## h-boron nitride (space group P6_3/mmc, hexagonal), N_B–Al_B complex
DFT-r2SCAN results
remark: some electrons of Al_B–N_B(-2) may be the host's own; the host may rearrange around Al_B–N_B(-2)
transition level above valence band (0/-2): 4.12 eV

## orthorhombic ordered Cd0.75Zn0.25O (space group Pmn2_1, orthorhombic), F_O, 2a position with (x, y, z) = (0, 0.83, 0.14)
r²SCAN with HSE06 band edges results
remark: Its formation energy is below zero at every Fermi level, so either the crystal takes up this defect in bulk, or a competing phase that would limit it isn't listed
transition level above valence band (+1/0): 1.29 eV
transition level below conduction band (+1/0): 0.01 eV

## AgCuInGaTe4 (space group I-4), F on Te's site
DFT-HSE06 results
transition level above valence band (+1/-1): 0.64 eV
transition level below conduction band (+1/-1): 0.47 eV

## monoclinic ordered CuAlTe1.5S0.5 (space group C2, monoclinic), V_Te, 2a position with (x, y, z) = (0, 0.73, 0)
r²SCAN+rVV10 with HSE06 band edges results
remark: further charges may be stable
transition level above valence band (+2/0): 0.48 eV
transition level below conduction band (+2/0): 1.58 eV
transition level above valence band (0/-1): 1.15 eV
transition level below conduction band (0/-1): 0.91 eV
transition level above valence band (-1/-2): 1.64 eV
transition level below conduction band (-1/-2): 0.42 eV

## rhombohedral dysprosium oxide fluoride (space group R-3m, rhombohedral), C_O
DFT-HSE06 results
remark: further charges may be stable; 4f levels left out
transition level above valence band (+4/+2): 2.85 eV
transition level below conduction band (+4/+2): 3.82 eV
transition level above valence band (+2/+1): 3.23 eV
transition level below conduction band (+2/+1): 3.44 eV
transition level above valence band (+1/0): 3.52 eV
transition level below conduction band (+1/0): 3.14 eV

## monoclinic Cu10Te4S13 (space group Cm, monoclinic), Cu_i
r²SCAN with HSE06 band edges results
transition level above valence band (+1/0): 0.98 eV
transition level below conduction band (+1/0): 0.27 eV
transition level above valence band (0/-1): 1.06 eV
transition level below conduction band (0/-1): 0.19 eV

## cubic ordered AlSb0.75As0.25 (space group P-43m, cubic), O_Sb
DFT-HSE06 results
transition level above valence band (+1/-1): 0.78 eV
transition level below conduction band (+1/-1): 0.65 eV

## orthorhombic barium yttrium oxide (space group Pnma, orthorhombic), H_i
DD-RSH-CAM results
transition level above valence band (+1/-1): 4.80 eV
transition level below conduction band (+1/-1): 1.37 eV

## cubic hafnium oxysulfide (space group P2_13, cubic), V_O
DFT-HSE06 results
remark: further charges may be stable
transition level above valence band (+2/+1): 1.94 eV
transition level below conduction band (+2/+1): 2.07 eV
transition level above valence band (+1/0): 2.42 eV
transition level below conduction band (+1/0): 1.60 eV

## sinoite (disilicon dinitride oxide), Ti_Si
r²SCAN with HSE06 band edges results
transition level above valence band (0/-1): 4.65 eV
transition level below conduction band (0/-1): 1.95 eV

## Sr2YTaO6 (space group P21/c), La on Sr's site
r²SCAN with HSE06 band edges results
remark: further charges may be stable
transition level above valence band (+1/0): 4.93 eV
transition level below conduction band (+1/0): 0.54 eV

## orthorhombic BaP10 (space group Cmc2_1, orthorhombic), H_i
DFT-HSE06 results
transition level above valence band (+1/-1): 1.61 eV
transition level below conduction band (+1/-1): 0.33 eV

## monoclinic ordered Hf0.5Zr0.5O2 (space group Pc, monoclinic), Si_Hf–Sc_Hf complex, ordered alloy
PBE0 results
remark: some electrons of Sc_Hf–Si_Hf(-2) may be the host's own; some electrons of Sc_Hf–Si_Hf(-3) may be the host's own
transition level above valence band (-2/-3): 5.56 eV

## Ag3BO3 (space group R-3c), O vacancy
DFT-HSE06 results
remark: further charges may be stable
transition level above valence band (+2/0): 1.02 eV
transition level below conduction band (+2/0): 1.19 eV

## monoclinic ScYRb2Te4 (space group P2/m, monoclinic), Y_Rb, atomic position 1e: 0.5, 0.5, 0
r²SCAN+rVV10 with HSE06 band edges results
transition level above valence band (+2/+1): 1.14 eV
transition level below conduction band (+2/+1): 0.62 eV
transition level above valence band (+1/0): 1.73 eV
transition level below conduction band (+1/0): 0.03 eV

## TlAlSiO4 (space group Pnma), Eu on Tl's site
r²SCAN with HSE06 band edges results
remark: further charges may be stable
transition level above valence band (+2/+1): 1.54 eV
transition level below conduction band (+2/+1): 3.29 eV

## tetragonal ordered Mg0.25Hg0.25Cd0.5S (space group I-42m, tetragonal), Hg_Cd
DD-RSH-CAM results
transition level above valence band (+2/0): 0.35 eV
transition level below conduction band (+2/0): 2.45 eV

## Lu2WO6 (space group P212121), Zr on Lu's site, site 4a at 0.01 0.1 0.47
r²SCAN with HSE06 band edges results
remark: further charges may be stable
transition level above valence band (+1/0): 3.88 eV
transition level below conduction band (+1/0): 1.09 eV

## Cu2O (space group Pn-3m), Mg on Cu's site next to a vacancy of O
DFT-HSE06 results
remark: Mg_Cu–v_O(0) has rearranged away from the named sites
transition level above valence band (0/-1): 1.80 eV
transition level below conduction band (0/-1): 0.23 eV

## orthorhombic ScSbTe3 (space group Pnma, orthorhombic), Sn_Sb
DD-RSH-CAM results
transition level above valence band (0/-1): 0.01 eV
transition level below conduction band (0/-1): 1.15 eV

## SrAs2O6 (space group P-31m), Si on As's site
r²SCAN with HSE06 band edges results
transition level above valence band (0/-1): 1.92 eV
transition level below conduction band (0/-1): 3.67 eV

## tialite (dialuminium titanium pentaoxide), Ga_Ti
DFT-HSE06 results
remark: further charges may be stable
transition level above valence band (+1/-1): 1.16 eV
transition level below conduction band (+1/-1): 3.59 eV

## chalcopyrite ZnSiP2 (space group I-42d), Si on Zn's site
DD-RSH-CAM results
transition level above valence band (+2/+1): 1.36 eV
transition level below conduction band (+2/+1): 0.67 eV
transition level above valence band (+1/0): 1.90 eV
transition level below conduction band (+1/0): 0.13 eV

## alpha-quartz silicon(IV) oxide (space group P3_221, trigonal), P_Si–As_Si complex
PBE0 results
remark: the host may rearrange around As_Si–P_Si(0)
transition level above valence band (+2/0): 3.20 eV